Relaxed structures from a DFT study of interstitial O near the interface of amorphous Al2O3 on amorphous In3GaZn2O8

They can include metastable forms and reference structures, such as a clean host or a free molecule. Learned potentials proposed many of the starting structures, and made any amorphous part.

A periodic cell (Al104Ga20In60O317Zn40), relaxed in HSE06:
541
Lattice="11 11 0 -11 11 0 0 0 26.1985" pbc="T T T"
O 7.545 9.452 0.247
O 0.327 10.043 0.214
O 0.339 21.059 0.206
O -3.467 9.461 0.254
In -2.754 3.523 0.383
In -2.752 14.513 0.389
O -5.472 7.171 0.594
O 5.541 7.164 0.616
In 2.58 3.756 0.65
In 2.575 14.748 0.653
Zn -4.075 11.222 0.814
Zn 6.948 11.213 0.82
Zn 3.603 11.327 0.787
Zn -7.406 11.351 0.771
O -1.765 5.175 1.012
Ga -5.266 5.29 1.035
O -1.752 16.16 1.022
Ga -5.257 16.281 1.05
In 3.475 7.46 1.1
O 1.323 7.696 1.146
In -1.616 9.1 1.079
O -5.019 14.189 1.146
O 5.993 14.192 1.137
In 3.473 18.467 1.101
O 1.328 18.712 1.143
In -1.607 20.095 1.078
O 3.87 5.219 1.415
In 0.096 6.004 1.419
O 3.863 16.222 1.409
In 0.103 17.018 1.409
Zn 0.064 2.421 1.613
Zn 0.053 13.423 1.617
O -1.808 2.264 1.695
O -7.728 9.683 1.743
O -1.819 13.262 1.717
O 3.268 9.661 1.756
O 3.295 13.034 1.915
O -7.702 13.05 1.913
Zn -9.664 9.719 1.951
Zn 1.332 9.708 1.958
O 1.047 3.982 2.279
O 1.05 14.98 2.274
O -1.543 7.499 2.398
O -5.14 11.145 2.44
O 5.852 11.125 2.431
O -1.53 18.485 2.392
O -2.144 10.511 2.575
O 8.849 10.518 2.552
O -10.125 11.799 2.57
O 0.856 11.798 2.57
O -4.482 5.675 2.738
Zn -2.547 5.75 2.702
Zn -2.527 16.727 2.717
In -5.656 13.142 2.795
In 5.353 13.122 2.76
O -4.464 16.661 2.753
O -7.05 7.275 3.154
O 3.913 7.26 3.155
Zn 4.117 5.192 3.421
Zn 4.13 16.174 3.408
Zn -2.137 2.742 3.513
Ga -0.677 11.095 3.507
Ga 10.314 11.104 3.486
Ga 2.339 12.544 3.469
Ga -8.653 12.555 3.473
Zn -2.117 13.729 3.544
O 0.559 6.503 3.609
O 0.247 9.446 3.635
In 4.248 9.436 3.596
In -6.726 9.48 3.564
O 0.588 17.521 3.608
O 0.235 20.454 3.614
O 7.163 12.974 3.934
O -1.569 4.521 4.001
O -3.842 12.993 3.95
O -1.548 15.511 4.031
Ga -0.805 7.741 4.104
In 7.242 10.709 4.144
Ga -0.793 18.743 4.099
O 6.132 8.934 4.19
O -4.862 8.969 4.203
In -3.733 10.728 4.154
O -6.272 14.535 4.204
O 4.718 14.497 4.156
In 0.638 4.44 4.323
Zn 2.3 7.106 4.286
O 3.493 11.336 4.287
O -7.426 11.402 4.271
In 0.655 15.459 4.308
Zn 2.341 18.116 4.292
O -0.944 1.524 4.572
In -4.601 6.935 4.556
In 6.436 6.909 4.574
O -0.979 12.484 4.619
O 2.65 5.279 4.836
O 2.681 16.277 4.821
O 1.785 2.597 4.885
O 1.757 13.587 4.873
O -2.481 7.159 4.978
O -2.458 18.171 4.982
O -8.061 8.747 5.189
O 2.928 8.689 5.234
Zn 1.175 9.49 5.395
Zn 1.172 20.509 5.367
O -4.192 5.032 5.647
O -2.171 10.192 5.58
O 8.826 10.223 5.553
In -4.662 13.922 5.627
In 6.282 13.908 5.582
O -4.119 16.023 5.679
O -0.174 8.107 5.882
O -0.174 19.137 5.876
In -2.077 5.043 6.012
Zn -6.64 11.548 6.033
O -4.604 11.545 6.012
Zn 4.297 11.517 6.038
O 6.314 11.51 5.961
In -2.018 16.005 6.066
In 3.163 3.895 6.191
In 3.086 14.882 6.211
O 0.068 4.874 6.29
O 5.168 6.939 6.257
O -5.855 7.004 6.255
O 0.134 15.899 6.289
In 9.15 12.115 6.42
Zn 1.179 1.625 6.523
In -1.889 12.067 6.49
Zn 1.137 12.577 6.494
O -6.448 13.418 6.628
O 4.501 13.404 6.596
O -2.896 3.007 6.687
In -2.134 8.446 6.816
O -9.816 10.701 6.833
O -2.881 13.99 6.785
In -2.127 19.452 6.801
O 1.168 10.655 6.884
Zn 0.355 6.594 7.059
In 3.881 8.236 7.121
In -7.118 8.344 7.092
Zn 0.37 17.628 7.069
Zn -5.203 5.506 7.265
Zn -5.096 16.507 7.325
O -0.401 2.041 7.487
O -0.42 13.053 7.454
O -1.691 6.469 7.6
O 4.304 10.267 7.576
O -6.675 10.36 7.597
O -1.648 17.465 7.617
O 2.145 2.875 7.743
O 2.105 13.802 7.726
O 1.781 18.858 7.81
O 1.774 7.759 7.881
O -3.844 8.799 7.937
O 7.186 8.784 7.947
In -4.559 10.823 8.031
In 6.406 10.778 7.968
O 4.127 15.723 8.035
O 4.199 4.738 8.075
Ga 0.933 9.479 8.246
Ga 0.913 20.544 8.204
O 8.296 11.662 8.299
O -2.627 11.583 8.43
In 3.962 13.52 8.691
In -6.96 13.581 8.705
O -0.817 9.147 8.793
In 7.705 13.85 8.761
O -0.843 20.274 8.767
O -4.22 4.852 8.866
O 5.919 12.744 8.912
In -3.183 13.841 8.899
O -4.133 15.88 8.931
In 0.385 3.095 9.043
O -5.013 12.775 8.975
In 0.359 13.999 9.067
Zn -2.451 5.697 9.188
O 4.41 7.996 9.211
O -6.659 8.103 9.188
Zn -2.301 16.654 9.251
O -1.576 3.962 9.61
O -1.5 14.904 9.735
Zn 2.207 7.517 9.846
In -4.495 8.183 9.804
O -9.192 9.732 9.821
In 3.969 10.061 9.845
Zn 2.231 18.61 9.754
In 6.578 8.181 9.86
O 1.828 9.617 9.866
In -7.053 10.145 9.883
O 3.294 11.998 9.913
In 4.784 5.287 10.027
In 9.271 11.252 10.023
O -7.706 12.111 9.968
In 4.715 16.229 9.989
O 6.074 10.199 10.142
O -4.946 10.2 10.187
In -1.72 11.134 10.226
O -0.103 1.422 10.291
O -0.07 12.303 10.307
O 1.804 14.829 10.294
O 1.766 3.848 10.4
O -2.559 7.262 10.386
Ga -0.892 8.089 10.353
O 0.437 18.029 10.439
O -2.516 18.268 10.393
Ga -0.922 19.227 10.365
Zn -9.469 11.541 10.631
O 0.45 6.904 10.654
Zn 1.586 11.465 10.683
O -6.406 14.335 10.727
O 4.538 14.288 10.703
O 7.957 12.848 10.803
Zn 5.917 12.679 10.902
O -2.976 12.759 10.906
O -5.062 6.53 11.03
Zn -5.006 12.701 10.966
O 3.129 17.375 10.95
O 3.17 6.361 11.077
O 5.991 6.535 11.142
O 9.613 9.758 11.425
O -1.178 9.543 11.534
In -1.897 3.299 11.646
Ga -8.035 13.892 11.556
Ga 2.905 13.95 11.601
In 1.284 16.392 11.633
In 1.363 5.356 11.874
O 3.734 9.559 12.031
In -1.672 13.971 11.97
O -7.318 9.503 12.055
Zn -3.183 17.384 12.102
Zn -3.265 6.6 12.159
In -6.551 7.467 12.219
In 4.486 7.52 12.304
O -8.865 12.407 12.286
O 2.147 12.427 12.303
O -0.182 3.81 12.489
O 0.129 14.675 12.534
O -3.09 4.715 12.619
O -2.964 15.537 12.616
O -4.785 8.477 12.725
O 6.242 8.562 12.738
O -5.588 12.203 12.708
O 5.42 12.234 12.687
Zn -5.536 10.294 12.838
Zn 5.537 10.347 12.819
O 2.83 15.324 12.805
O 2.841 4.16 12.892
Ga 10.132 10.139 13.183
Ga -1.085 9.031 13.329
O -0.976 12.3 13.3
O 0.161 17.025 13.258
O 0.328 19.74 13.331
O -0.797 0.978 13.381
O -2.318 18.517 13.444
O -2.308 7.642 13.526
Ga 0.832 12.604 13.563
Ga 1.011 1.446 13.677
In -8.636 9.201 13.688
In 2.456 9.486 13.668
O 0.616 8.422 13.763
O 0.752 5.694 13.937
Al -0.632 18.365 13.901
O 3.401 7.532 14.009
O 3.464 18.394 13.981
Al -0.081 4.195 14.186
Ga -5.057 13.05 14.222
Ga 5.914 13.072 14.215
O -5.273 14.895 14.204
Al 0.214 15.465 14.184
Al -3.487 4.255 14.283
Zn 3.924 4.537 14.33
O 5.668 14.909 14.251
Al -3.407 15.212 14.29
O 7.763 13.439 14.39
Zn 3.801 15.629 14.354
O 1.379 11.046 14.542
O -3.252 13.425 14.502
In -3.907 8.477 14.625
In 7.216 8.538 14.584
O -9.531 10.897 14.56
O -4.699 10.402 14.702
O 6.365 10.45 14.696
O 0.883 2.857 14.805
O 0.984 13.947 14.803
Al 0.723 7.091 14.934
O -1.581 9.936 14.877
O 9.314 9.977 14.86
O -1.403 15.541 15.014
O -1.58 4.484 15.063
O 1.71 16.402 15.12
In -1.823 12.07 15.228
In 9.107 12.135 15.328
O -3.723 5.693 15.399
O -3.665 16.62 15.426
O -8.035 9.195 15.739
O 3.02 9.365 15.742
O -0.93 18.297 15.68
Al -7.388 7.501 15.831
Al 3.641 7.618 15.85
O 4.074 5.744 15.91
O -0.798 7.239 15.88
O 5.651 7.655 15.94
O -5.738 12.566 15.93
O 5.286 12.566 15.93
Al -2.036 5.962 15.995
O -5.394 7.631 15.977
O 4.058 16.71 16.026
Al -1.971 16.879 16.012
O 1.758 17.634 15.96
O 1.922 6.82 16.164
Al 1.772 10.526 16.237
O 2.999 3.498 16.323
Al -1.244 8.942 16.334
Al -9.159 10.453 16.284
Al -4.867 11.037 16.313
Al 6.138 11.04 16.309
Al -1.25 19.964 16.295
Al 5.798 5.836 16.408
O 3.026 14.388 16.424
Al -5.229 5.81 16.451
Al 1.219 13.582 16.522
Al 1.241 2.625 16.588
O -2.928 8.428 16.64
O -0.619 2.052 16.746
Al 2.394 5.169 16.706
O 8.065 8.55 16.663
O -0.62 13.004 16.703
Al 2.368 16.015 16.744
O -3.188 11.375 16.795
O 7.793 11.432 16.835
O 0.284 9.696 16.95
O -8.948 12.09 16.872
O 0.26 20.709 16.937
O 1.993 12.082 16.972
Al -6.457 13.849 16.973
Al 4.569 13.81 17.012
O 0.63 4.31 17.056
O -5.263 15.16 17.246
O 0.624 15.168 17.239
O 5.761 15.131 17.267
Al -1.21 3.588 17.436
O -5.536 9.803 17.4
O 5.478 9.832 17.41
Al -4.469 8.244 17.502
Al 6.532 8.269 17.494
Al -1.182 14.509 17.479
O -2.11 5.155 17.572
O -2.065 16.109 17.59
O -7.257 7.69 17.842
O 3.835 7.735 17.859
O -2.953 13.852 17.856
O 8.063 13.876 17.877
O -4.386 6.379 18.002
O -4.354 17.392 17.969
Al -3.722 15.424 18.126
Al -3.728 4.437 18.155
O -8.425 10.213 18.198
Al -6.946 9.332 18.337
O 2.584 10.232 18.304
Al 4.076 9.385 18.367
Al -3.088 12.193 18.354
Al 7.899 12.225 18.401
O 2.532 5.298 18.457
O 4.227 12.946 18.491
O -6.803 12.996 18.456
O 2.517 16.265 18.486
Al 0.834 9.604 18.692
Al -8.464 12.091 18.708
Al 0.807 20.594 18.675
O 1.424 2.558 18.758
Al 2.542 12.097 18.771
Al 2.699 6.954 18.962
O 1.44 13.508 18.981
Al 2.668 17.909 18.994
Al 1.091 4.369 19.091
Al 1.085 15.312 19.131
O 1.291 18.964 19.146
O -0.785 3.488 19.217
O 1.311 7.978 19.175
O -4.546 11.584 19.167
O 6.472 11.586 19.22
O -4.206 8.525 19.254
O 6.793 8.529 19.26
O -0.864 9.067 19.275
O -0.832 14.436 19.282
O -0.856 20.08 19.303
O -1.687 11.857 19.384
O 9.328 11.872 19.386
Al -0.114 1.835 19.53
O 0.021 5.747 19.468
O -10.208 11.197 19.546
O 0.028 16.718 19.501
O 0.733 11.15 19.64
Al -0.125 12.813 19.628
Al -3.806 6.803 19.72
Al -3.803 17.801 19.697
O -3.51 4.734 19.906
Al -0.352 7.43 19.924
O -3.522 15.732 19.884
Al -0.356 18.413 19.929
Al -1.58 5.04 19.982
Al -5.939 12.527 19.969
Al 5.062 12.515 20.018
Al -1.583 16.018 19.983
O -2.093 17.794 20.04
O -2.096 6.804 20.061
O -6.499 9.337 20.131
O 4.518 9.352 20.164
Al -4.642 9.986 20.287
Al 6.361 9.979 20.315
Al -1.516 10.332 20.277
Al 9.461 10.341 20.28
O -7.665 11.858 20.396
O 3.34 11.864 20.463
O 3.421 6.776 20.555
O 3.403 17.769 20.582
O 1.83 4.302 20.897
O -5.095 6.385 20.889
O 5.917 6.39 20.879
O -5.116 13.829 20.972
O 5.893 13.829 20.995
O 1.815 15.309 20.959
O -3.044 10.193 21.061
O 7.957 10.197 21.086
O 0.453 1.897 21.258
Al -6.197 7.765 21.309
Al 4.814 7.764 21.306
Al -4.882 15.636 21.323
Al 6.113 15.632 21.344
O -5.452 11.359 21.385
O 5.558 11.354 21.429
O 0.397 12.862 21.371
O -8.95 9.812 21.544
Al -7.229 10.458 21.482
Al 3.77 10.457 21.517
Al -10.056 11.185 21.459
Al 0.921 11.152 21.516
Al 2.926 5.493 21.645
O 0.129 7.417 21.638
O 2.055 9.801 21.594
O 0.135 18.423 21.639
O -1.183 4.63 21.655
O 10.397 10.415 21.745
O -1.197 15.641 21.671
Al 2.919 16.49 21.69
O -0.624 10.369 21.78
O -4.858 8.794 21.962
O 6.152 8.783 21.984
Al 1.358 3.095 22.09
Al 1.348 14.078 22.122
O 4.343 4.575 22.217
O 4.338 15.56 22.242
Al -4.521 12.679 22.3
Al 6.491 12.677 22.323
Al 1.673 8.137 22.41
Al 1.673 19.151 22.403
Al 0.086 5.751 22.537
Al 0.092 16.747 22.547
O -7.4 8.292 22.584
O 3.608 8.257 22.591
Al -3.469 9.573 22.651
Al 7.533 9.571 22.674
O -2.863 13.279 22.699
O 8.146 13.286 22.707
O -3.842 4.847 22.846
O 1.866 6.289 22.807
O -3.848 15.84 22.841
O 1.867 17.314 22.838
Al -2.206 4.088 22.993
O -8.255 13.414 23.009
O 2.729 13.386 23.044
Al -2.22 15.064 22.986
O 0.62 4.038 23.336
O -7.044 10.914 23.288
O 3.953 10.894 23.325
O -10.003 11.418 23.427
O 0.624 15.046 23.356
Al -0.573 20.996 23.436
O -2.068 8.886 23.492
Al -0.589 9.969 23.471
O 0.987 11.366 23.484
Al -6.874 14.394 23.518
Al 4.116 14.368 23.531
O -2.042 19.898 23.481
O -3.989 11.082 23.564
O 7.02 11.076 23.588
O -5.442 13.366 23.692
O 5.56 13.358 23.706
O -1.205 5.877 23.784
O -1.182 16.892 23.803
O 0.7 8.764 23.878
Al 2.62 11.829 23.91
Al -8.372 11.856 23.873
O 0.719 19.81 23.868
O 4.978 6.43 24.099
O -6.024 6.455 24.061
Al -4.489 5.764 24.236
Al -6.891 7.917 24.212
Al 4.116 7.898 24.221
Al -4.476 16.756 24.241
Al -5.613 10.808 24.339
Al -2.502 12.47 24.262
Al 8.515 12.484 24.269
Al -1.789 7.366 24.432
Al 5.395 10.796 24.358
Al -1.776 18.379 24.427
O -1.676 3.35 24.609
O -1.209 11.301 24.588
O 9.815 11.314 24.569
O -1.688 14.35 24.606
O -3.485 7.107 24.847
O -5.643 9.105 24.804
O 5.358 9.09 24.818
O -3.475 18.111 24.839
Al 0.057 3.824 24.967
Al 0.041 14.835 24.976
O -7.007 14.382 25.3
O 3.994 14.373 25.312
Al 0.515 0.591 25.355
O 2.788 8.04 25.354
Al 0.5 11.586 25.374
O 2.791 19.054 25.352
O -8.67 11.604 25.547
O -4.431 4.623 25.584
Al 0.982 8.384 25.636
O 2.32 11.608 25.587
Al -5.337 13.569 25.6
Al 5.665 13.56 25.603
O -4.419 15.615 25.592
Al 0.991 19.407 25.627
O -3.567 12.778 25.657
O 7.441 12.779 25.659
O -0.781 7.764 25.812
Al -4.49 8.212 25.812
Al 6.516 8.2 25.822
O 5.173 11.744 25.844
O -5.834 11.752 25.83
O -0.766 18.777 25.807
O 0.438 2.308 25.854
O 0.415 13.308 25.858
O 1.005 4.918 25.977
O 1.005 15.919 25.983
